Simulation summary

With DFT-r2SCAN, we obtain for MgMn2F6(10-11) [R-3] (film 9.2 angstroms in thickness) a largest local spin magnetic moment μ_spin of 4.332 μB.
Calculations on Ni2VPO7 [Cm] with TASK yield a largest local spin magnetic moment μ_spin of 1.728 μB.
Calculations on Cs4NiAs2 [R-3m] with WC yield a largest local spin magnetic moment μ_spin of 0.911 μB.
With HISS, we obtain for Ba2CuP2O8(001) [C2/m] (film 19.8 angstroms in thickness) (remark: not the ground state) a largest local spin magnetic moment μ_spin of 0.800 μB.